PET-OMAD-S (machine-learned potential) predicts that TlHgSbBr6 in P312 has a volume of 35.0 Å^3/atom.
DFT (PBEsol) predicts that tetragonal Ni5Pt3 in I-4m2, No. 119 has a formation energy from the elements of -0.07 eV per atom.
HSE06 hybrid DFT gives monoclinic O7Sb2Zn2 in C2/m, No. 12 a volume of 14.6 Å^3/atom.
HSE06 hybrid DFT gives Sc2In2BN5 in R3m a me* of 0.36 m0.
DFT (PBEsol) gives orthorhombic AgAuIn4 in Amm2, No. 38 a volume of 22.3 Å^3/atom.
optPBE-vdW gives rhombohedral BiKSTe in R3m, No. 160 a me* of 0.18 m0.
PET-OMAD-S (machine-learned potential) predicts that orthorhombic Ba2CuPt in Amm2, No. 38 has an isotropic shear modulus μ (Hill approximation) of 17.26 GPa, a VRH Young's modulus of 44.20 GPa, a relative energy E_rel (reference: R3m structure) of 6.87 meV/atom, a VRH Poisson's ratio of 0.280, a longitudinal acoustic velocity (polycrystalline average) of 2.720 km/s and a speed of sound (shear waves, polycrystal) of 1.503 km/s.
r2SCAN+rVV10 predicts that tetragonal Ag8Ni in I4/mmm, No. 139 (biaxial ε∥ = +3%, (001) plane) has a strain energy Es of 6.030 meV/atom and a ⟨σ∥⟩ (tension positive) of 1.726 GPa.
HSE06 hybrid DFT gives tetragonal lead molybdenum oxide (PbMoO4) in I41/amd, No. 141 (same cell size and shape as BaMoO4) an average nearest-neighbor distance ⟨dNN⟩ of 1.925 Å and a mean bond length between the Pb site and its 8 nearest neighbours of 2.776 Å.
HSE06+D3(BJ) gives trigonal AsS2 in P-3m1, No. 164 a DOS within ~0.2 eV of EF of 0.303 states/eV per atom, an average vF of 7.059 10⁵ m/s and a relative energy E_rel (reference: C2/m structure) of 116.2 meV/atom.
SOGGA11 predicts that Hg3BeS4 in Amm2 has a me* of 0.16 m0.
DFT (PBEsol) predicts that cubic Cu4InMn in F-43m, No. 216 (moments aligned in the same direction) has a net spin moment of 0.66 μB per atom.
MACE-MPA-0 (machine-learned potential) gives monoclinic Ag2BiLaS4 in P2/m, No. 10 a lowest optical-branch frequency at the BZ center (negative for an imaginary mode) of 21.89 cm⁻¹.
HSE03 predicts that triclinic C6H6GaIO2 in P-1, No. 2 has a me* of 2.62 m0.
PBEsol+SOC predicts that tetragonal CrO6Sr2Ta in P4/mbm, No. 127 (remark: not the ground state) has a maximum atom-resolved spin moment of 2.608 μB and a largest absolute orbital contribution to an atom's magnetic moment of 0.033 μB.
HSE06 hybrid DFT predicts that rhombohedral ordered Ga0.2In0.6Al0.2N in R3m, No. 160 has a volume of 13.6 Å^3/atom.
DFT-LDA gives cubic Au2MnSn in Fm-3m, No. 225 a net spin moment of 1.01 μB per atom.
HSE06 hybrid DFT gives tetragonal Ba6LiMg in I4/mmm, No. 139 a volume of 55.6 Å^3/atom.
DFT (PBEsol) gives Pt2NiAgCo8 in P2/m (+2% uniaxial strain along [010]) a net spin moment of 1.26 μB per atom.
DFT (PBEsol) gives LiY2RuO6 in C2/m a net spin moment of 0.30 μB per atom.
PBEsol+DMFT gives monoclinic Cu3NiPd in C2/c, No. 15 a largest long-lived d-shell local moment in the paramagnetic state of 0.364 μB, a largest instantaneous d-shell magnetic moment of 0.994 μB and a QP mass enhancement of 1.791.
SOGGA11 gives orthorhombic CHf3N2Nb in Imm2, No. 44 ([001] axis strained uniaxially by -1%) a DOS within ~0.2 eV of EF of 0.436 states/eV per atom, a strain energy Es of 1.788 meV/atom and a uniaxial stress σ (positive in tension) of -3.957 GPa.
SG4 gives Al2Mo2AgCu3 in P4mm a volume of 13.8 Å^3/atom.
DFT (PBEsol) gives trigonal Ge4PdTi7 in P-3m1, No. 164 a computed band gap of 0.00 eV.